Computed values

Task: estimate the r²SCAN with half a core hole result for an O atom (neighbours Ga at 1.85 Å (which has 5 O), Ga at 1.86 Å (4 O), Zn at 2.05 Å (5 O)) in amorphous Ga-Zn oxide (Ga:Zn = 2:1) (defect-free, quenched sample 3, 1 eV broadening, energy scale calibrated to ZnO's measured peak) (remark: such values missed their lab check; a learned potential made the glass).
Answer: O K-edge onset energy (σ = 0.25 Mb) 532.51 eV, absorption-weighted mean photon energy ⟨E⟩ at the O K edge from 528 to 548 eV 539.09 eV, position of the 1st of 3 absorption peaks at the O K edge 534.6 eV, O K-edge absorption peak energy (2nd of 3 peaks) 537.7 eV and O K-edge absorption peak energy (3rd of 3 peaks) 544.0 eV

Q: What does LAK with a full core hole on r²SCAN geometries give for an O atom (neighbours In at 2.06 Å (which has 6 O), In at 2.07 Å (6 O), In at 2.20 Å (6 O)) in amorphous In-Zn oxide (In:Zn = 5:1) (defect-free, quenched sample 3, 1 eV broadening, energy scale calibrated to ZnO's measured peak) (remark: such values missed their lab check; a learned potential made the glass)?
A: The O K-edge onset energy (σ = 0.25 Mb) is 531.32 eV, the absorption-weighted mean photon energy ⟨E⟩ at the O K edge from 528 to 548 eV is 538.25 eV, the position of the 1st of 2 absorption peaks at the O K edge is 533.1 eV and the O K-edge absorption peak energy (2nd of 2 peaks) is 536.3 eV.

Q: What does r²SCAN with half a core hole give for an O atom (neighbours Ga at 1.90 Å (which has 4 O), Ga at 1.96 Å (6 O), In at 2.08 Å (5 O)) in amorphous indium gallium oxide with an atomic In:Ga ratio of 3:1 (defect-free quenched configuration #7, spectral broadening 1 eV, measured ZnO peak used as the energy calibration standard) (remark: such values missed their lab check; a learned potential made the glass)?
A: The O K-edge onset energy (σ = 0.25 Mb) is 531.36 eV, the absorption-weighted mean photon energy ⟨E⟩ at the O K edge from 528 to 548 eV is 538.91 eV, the position of the 1st of 2 absorption peaks at the O K edge is 534.9 eV and the O K-edge absorption peak energy (2nd of 2 peaks) is 539.6 eV.

Q: What does LAK with a full core hole on r²SCAN geometries give for an O atom (neighbours Zn at 1.81 Å (which has 3 O), Ga at 1.84 Å (4 O), In at 2.07 Å (4 O); 2.31 Å from the defect) at an O vacancy (charge +2; the missing O was bonded to 2 In and 2 Zn; nearest metals In at 2.4 Å, Zn at 2.4 Å, Zn at 2.5 Å, In at 2.7 Å and Ga at 3.4 Å) in a-InGaZnO<sub>4</sub> at a low density of 5.24 g/cm³ (convolved with a 1 eV broadening function, energies calibrated on the observed peak of ZnO) (remark: such values missed their lab check; a learned potential made the glass)?
A: The O K-edge onset energy (σ = 0.25 Mb) is 532.33 eV, the absorption-weighted mean photon energy ⟨E⟩ at the O K edge from 528 to 548 eV is 538.60 eV, the position of the 1st of 3 absorption peaks at the O K edge is 533.6 eV, the O K-edge absorption peak energy (2nd of 3 peaks) is 535.6 eV and the O K-edge absorption peak energy (3rd of 3 peaks) is 546.8 eV.

Q: What does r²SCAN with half a core hole give for an O atom (neighbours Ga at 1.89 Å (which has 5 O), Ga at 2.07 Å (5 O), In at 2.09 Å (5 O), In at 2.22 Å (6 O); 3.97 Å from the defect) at an O vacancy (charge +2; the missing O was bonded to 2 In and 1 Ga; nearest metals Ga at 2.1 Å, In at 2.4 Å, In at 2.7 Å, Ga at 3.0 Å and Ga at 3.4 Å) in amorphous indium gallium oxide with an atomic In:Ga ratio of 1:2 (convolved with a 1 eV broadening function, energies calibrated on the observed peak of ZnO) (remark: such values missed their lab check; a learned potential made the glass)?
A: The O K-edge onset energy (σ = 0.25 Mb) is 531.65 eV, the absorption-weighted mean photon energy ⟨E⟩ at the O K edge from 528 to 548 eV is 539.44 eV, the position of the 1st of 3 absorption peaks at the O K edge is 534.8 eV, the O K-edge absorption peak energy (2nd of 3 peaks) is 542.3 eV and the O K-edge absorption peak energy (3rd of 3 peaks) is 546.7 eV.

Q: What does r²SCAN with a full core hole give for an O atom (neighbours Ga at 1.84 Å (which has 4 O), Zn at 1.93 Å (4 O), Zn at 2.12 Å (4 O), Zn at 2.20 Å (4 O)) in amorphous gallium zinc oxide with an atomic Ga:Zn ratio of 1:1 (defect-free quenched configuration #8, spectral broadening 1 eV, measured ZnO peak used as the energy calibration standard) (remark: such values missed their lab check; a learned potential made the glass)?
A: The O K-edge onset energy (σ = 0.25 Mb) is 532.55 eV, the absorption-weighted mean photon energy ⟨E⟩ at the O K edge from 528 to 548 eV is 538.55 eV, the position of the 1st of 2 absorption peaks at the O K edge is 534.9 eV and the O K-edge absorption peak energy (2nd of 2 peaks) is 544.0 eV.

Q: What does LAK with a full core hole on r²SCAN geometries give for an O atom (neighbours Ga at 1.83 Å (which has 4 O), Ga at 1.87 Å (5 O), Ga at 1.88 Å (4 O)) in amorphous gallium zinc oxide with an atomic Ga:Zn ratio of 5:1 (defect-free quenched configuration #4, spectral broadening 1 eV, measured ZnO peak used as the energy calibration standard) (remark: such values missed their lab check; a learned potential made the glass)?
A: The O K-edge onset energy (σ = 0.25 Mb) is 533.36 eV, the absorption-weighted mean photon energy ⟨E⟩ at the O K edge from 528 to 548 eV is 538.87 eV, the position of the 1st of 2 absorption peaks at the O K edge is 536.1 eV and the O K-edge absorption peak energy (2nd of 2 peaks) is 538.4 eV.

Task: estimate the r²SCAN with a full core hole result for the mean spectrum of 8 random O atoms in amorphous indium gallium oxide with an atomic In:Ga ratio of 1:1 (defect-free quenched configuration #5, spectral broadening 1 eV, measured ZnO peak used as the energy calibration standard) (remark: such values missed their lab check; a learned potential made the glass).
Answer: O K-edge onset energy (σ = 0.25 Mb) 531.85 eV, absorption-weighted mean photon energy ⟨E⟩ at the O K edge from 528 to 548 eV 538.52 eV, position of the 1st of 2 absorption peaks at the O K edge 533.7 eV and O K-edge absorption peak energy (2nd of 2 peaks) 538.0 eV

Task: estimate the r²SCAN with a full core hole result for an O atom (of a hydroxyl; neighbours Ga at 1.87 Å (which has 5 O), In at 2.19 Å (5 O); H at 0.978 Å; 0.98 Å from the defect) at interstitial H (charge +1; as a hydroxyl; nearest metals Ga at 2.4 Å, Ga at 2.5 Å, In at 2.7 Å, Ga at 2.8 Å and Ga at 3.0 Å) in amorphous indium gallium oxide with an atomic In:Ga ratio of 1:5 (convolved with a 1 eV broadening function, energies calibrated on the observed peak of ZnO) (remark: such values missed their lab check; a learned potential made the glass).
Answer: O K-edge onset energy (σ = 0.25 Mb) 534.05 eV, absorption-weighted mean photon energy ⟨E⟩ at the O K edge from 528 to 548 eV 539.32 eV, position of the 1st of 2 absorption peaks at the O K edge 536.6 eV and O K-edge absorption peak energy (2nd of 2 peaks) 539.4 eV

Task: estimate the r²SCAN with half a core hole result for an O atom (neighbours In at 2.16 Å (which has 5 O), In at 2.17 Å (6 O), In at 2.28 Å (4 O), In at 2.59 Å (5 O); 3.4 Å from the defect) at an O vacancy (charge 0; the missing O was bonded to 2 In and 2 Ga; nearest metals In at 2.1 Å, In at 2.1 Å, Ga at 2.1 Å, Ga at 2.4 Å and In at 3.5 Å) in In-Ga-Zn oxide (amorphous, 3:2:1 metal atomic ratio) (convolved with a 1 eV broadening function, energies calibrated on the observed peak of ZnO) (remark: such values missed their lab check; a learned potential made the glass).
Answer: O K-edge onset energy (σ = 0.25 Mb) 529.92 eV, absorption-weighted mean photon energy ⟨E⟩ at the O K edge from 528 to 548 eV 537.75 eV, position of the 1st of 4 absorption peaks at the O K edge 532.8 eV, O K-edge absorption peak energy (2nd of 4 peaks) 535.1 eV, O K-edge absorption peak energy (3rd of 4 peaks) 537.3 eV and O K-edge NEXAFS peak position (4th of 4) 543.2 eV

Task: estimate the r²SCAN with half a core hole result for an O atom (neighbours Zn at 1.89 Å (which has 3 O), Zn at 1.95 Å (4 O), Zn at 1.97 Å (5 O), In at 2.14 Å (5 O); 2.17 Å from the defect) at an O vacancy (charge 0; the missing O was bonded to 1 In and 3 Zn; nearest metals In at 1.7 Å, Zn at 1.8 Å, Zn at 2.1 Å, Zn at 2.5 Å and In at 3.3 Å) in amorphous In-Zn oxide (In:Zn = 1:3) (1 eV broadening, energy scale calibrated to ZnO's measured peak) (remark: such values missed their lab check; a learned potential made the glass; it may ionize in a larger cell).
Answer: O K-edge onset energy (σ = 0.25 Mb) 531.40 eV, absorption-weighted mean photon energy ⟨E⟩ at the O K edge from 528 to 548 eV 539.16 eV, position of the 1st of 3 absorption peaks at the O K edge 535.0 eV, O K-edge absorption peak energy (2nd of 3 peaks) 536.6 eV and O K-edge absorption peak energy (3rd of 3 peaks) 542.8 eV

Q: What does r²SCAN with a full core hole give for an O atom (neighbours Zn at 1.91 Å (which has 4 O), Zn at 1.93 Å (4 O), In at 2.10 Å (6 O)) in amorphous In-Zn oxide (In:Zn = 2:1) (defect-free, quenched sample 5, 1 eV broadening, energy scale calibrated to ZnO's measured peak) (remark: such values missed their lab check; a learned potential made the glass)?
A: The O K-edge onset energy (σ = 0.25 Mb) is 531.35 eV, the absorption-weighted mean photon energy ⟨E⟩ at the O K edge from 528 to 548 eV is 538.41 eV, the position of the 1st of 4 absorption peaks at the O K edge is 535.1 eV, the O K-edge absorption peak energy (2nd of 4 peaks) is 536.7 eV, the O K-edge absorption peak energy (3rd of 4 peaks) is 540.7 eV and the O K-edge NEXAFS peak position (4th of 4) is 543.7 eV.

Q: What does LAK with a full core hole on r²SCAN geometries give for an O atom (neighbours In at 2.11 Å (which has 4 O), In at 2.16 Å (5 O), In at 2.30 Å (5 O), In at 2.42 Å (6 O)) in In-Ga-Zn oxide (amorphous, 10:1:1 metal atomic ratio) (defect-free quenched configuration #6, spectral broadening 1 eV, measured ZnO peak used as the energy calibration standard) (remark: such values missed their lab check; a learned potential made the glass)?
A: The O K-edge onset energy (σ = 0.25 Mb) is 530.82 eV, the absorption-weighted mean photon energy ⟨E⟩ at the O K edge from 528 to 548 eV is 537.99 eV, the position of the 1st of 3 absorption peaks at the O K edge is 532.8 eV, the O K-edge absorption peak energy (2nd of 3 peaks) is 535.3 eV and the O K-edge absorption peak energy (3rd of 3 peaks) is 538.1 eV.

Task: estimate the r²SCAN with half a core hole result for an O atom (neighbours Zn at 1.94 Å (which has 4 O), Zn at 1.97 Å (4 O), Zn at 1.98 Å (4 O), Zn at 2.05 Å (3 O); 2.85 Å from the defect) at an O vacancy (charge 0; the missing O was bonded to 4 Zn; nearest metals Zn at 1.3 Å, Zn at 1.7 Å, Zn at 1.8 Å, Zn at 2.9 Å and Zn at 3.5 Å) in amorphous gallium zinc oxide with an atomic Ga:Zn ratio of 1:5 (convolved with a 1 eV broadening function, energies calibrated on the observed peak of ZnO) (remark: such values missed their lab check; a learned potential made the glass).
Answer: O K-edge onset energy (σ = 0.25 Mb) 531.84 eV, absorption-weighted mean photon energy ⟨E⟩ at the O K edge from 528 to 548 eV 538.86 eV, position of the 1st of 2 absorption peaks at the O K edge 534.9 eV and O K-edge absorption peak energy (2nd of 2 peaks) 543.4 eV

Task: estimate the LAK with a full core hole on r²SCAN geometries result for an O atom (neighbours In at 2.06 Å (which has 6 O), In at 2.11 Å (5 O), In at 2.13 Å (7 O)) in amorphous indium gallium oxide with an atomic In:Ga ratio of 2:1 (defect-free quenched configuration #3, spectral broadening 1 eV, measured ZnO peak used as the energy calibration standard) (remark: such values missed their lab check; a learned potential made the glass).
Answer: O K-edge onset energy (σ = 0.25 Mb) 531.16 eV, absorption-weighted mean photon energy ⟨E⟩ at the O K edge from 528 to 548 eV 538.47 eV, position of the 1st of 2 absorption peaks at the O K edge 533.0 eV and O K-edge absorption peak energy (2nd of 2 peaks) 537.7 eV

Task: estimate the r²SCAN with half a core hole result for an O atom (neighbours Ga at 1.90 Å (which has 4 O), Ga at 1.93 Å (5 O), Ga at 2.01 Å (5 O), Zn at 2.05 Å (4 O); 2.34 Å from the defect) at an O vacancy (charge 0; the missing O was bonded to 1 In, 1 Ga and 2 Zn; nearest metals Zn at 1.7 Å, In at 1.7 Å, Zn at 1.8 Å, Ga at 2.4 Å and Ga at 3.6 Å) in amorphous In-Ga-Zn oxide (In:Ga:Zn = 1:4:1) (1 eV broadening, energy scale calibrated to ZnO's measured peak) (remark: such values missed their lab check; a learned potential made the glass).
Answer: O K-edge onset energy (σ = 0.25 Mb) 532.91 eV, absorption-weighted mean photon energy ⟨E⟩ at the O K edge from 528 to 548 eV 539.52 eV, position of the 1st of 4 absorption peaks at the O K edge 535.2 eV, O K-edge absorption peak energy (2nd of 4 peaks) 537.1 eV, O K-edge absorption peak energy (3rd of 4 peaks) 541.8 eV and O K-edge NEXAFS peak position (4th of 4) 544.4 eV

Task: estimate the r²SCAN with half a core hole result for an O atom (neighbours Zn at 1.95 Å (which has 4 O), In at 2.16 Å (6 O), In at 2.18 Å (6 O), In at 2.24 Å (5 O)) in amorphous In-Ga-Zn oxide (In:Ga:Zn = 2:1:1) (defect-free, quenched sample 6, 1 eV broadening, energy scale calibrated to ZnO's measured peak) (remark: such values missed their lab check; a learned potential made the glass).
Answer: O K-edge onset energy (σ = 0.25 Mb) 531.64 eV, absorption-weighted mean photon energy ⟨E⟩ at the O K edge from 528 to 548 eV 538.61 eV, position of the 1st of 4 absorption peaks at the O K edge 533.3 eV, O K-edge absorption peak energy (2nd of 4 peaks) 537.7 eV, O K-edge absorption peak energy (3rd of 4 peaks) 540.3 eV and O K-edge NEXAFS peak position (4th of 4) 546.4 eV

Q: What does LAK with a full core hole on r²SCAN geometries give for an O atom (of a hydroxyl; neighbours Zn at 2.04 Å (which has 4 O), In at 2.17 Å (6 O), In at 2.24 Å (5 O); H at 0.979 Å; 0.98 Å from the defect) at interstitial H (charge +1; as a hydroxyl; nearest metals Zn at 2.5 Å, In at 2.5 Å, In at 2.7 Å, In at 2.7 Å and In at 2.8 Å) in amorphous indium zinc oxide with an atomic In:Zn ratio of 1:2 (convolved with a 1 eV broadening function, energies calibrated on the observed peak of ZnO) (remark: such values missed their lab check; a learned potential made the glass)?
A: The O K-edge onset energy (σ = 0.25 Mb) is 533.94 eV, the absorption-weighted mean photon energy ⟨E⟩ at the O K edge from 528 to 548 eV is 539.54 eV, the position of the 1st of 2 absorption peaks at the O K edge is 536.3 eV and the O K-edge absorption peak energy (2nd of 2 peaks) is 538.8 eV.

Q: What does LAK with a full core hole on r²SCAN geometries give for an O atom (neighbours Ga at 1.85 Å (which has 4 O), Zn at 2.02 Å (4 O), Zn at 2.07 Å (4 O), Zn at 2.15 Å (5 O)) in amorphous gallium zinc oxide with an atomic Ga:Zn ratio of 1:2 (defect-free quenched configuration #3, spectral broadening 1 eV, measured ZnO peak used as the energy calibration standard) (remark: such values missed their lab check; a learned potential made the glass)?
A: The O K-edge onset energy (σ = 0.25 Mb) is 532.40 eV, the absorption-weighted mean photon energy ⟨E⟩ at the O K edge from 528 to 548 eV is 538.50 eV, the position of the 1st of 4 absorption peaks at the O K edge is 534.4 eV, the O K-edge absorption peak energy (2nd of 4 peaks) is 536.7 eV, the O K-edge absorption peak energy (3rd of 4 peaks) is 543.0 eV and the O K-edge NEXAFS peak position (4th of 4) is 546.4 eV.

Task: estimate the LAK with a full core hole on r²SCAN geometries result for an O atom (neighbours Ga at 1.85 Å (which has 4 O), Ga at 1.89 Å (4 O), Ga at 1.98 Å (5 O), In at 2.49 Å (6 O); 2.43 Å from the defect) at an O vacancy (charge +2; the missing O was bonded to 1 In, 2 Ga and 1 Zn; nearest metals In at 2.0 Å, Ga at 2.3 Å, Zn at 2.4 Å, Ga at 2.4 Å and In at 2.7 Å) in amorphous In-Ga-Zn oxide (In:Ga:Zn = 1:3:2) (1 eV broadening, energy scale calibrated to ZnO's measured peak) (remark: such values missed their lab check; a learned potential made the glass; includes a lasting rearrangement of the glass).
Answer: O K-edge onset energy (σ = 0.25 Mb) 533.06 eV, absorption-weighted mean photon energy ⟨E⟩ at the O K edge from 528 to 548 eV 539.06 eV, position of the 1st of 3 absorption peaks at the O K edge 534.8 eV, O K-edge absorption peak energy (2nd of 3 peaks) 537.8 eV and O K-edge absorption peak energy (3rd of 3 peaks) 542.6 eV

Q: What does r²SCAN with a full core hole give for the mean spectrum of 8 random O atoms in In-Ga-Zn oxide (amorphous, 4:1:1 metal atomic ratio) (defect-free quenched configuration #6, spectral broadening 1 eV, measured ZnO peak used as the energy calibration standard) (remark: such values missed their lab check; a learned potential made the glass)?
A: The O K-edge onset energy (σ = 0.25 Mb) is 531.83 eV, the absorption-weighted mean photon energy ⟨E⟩ at the O K edge from 528 to 548 eV is 538.31 eV and the O K-edge NEXAFS peak energy (sole peak) is 534.1 eV.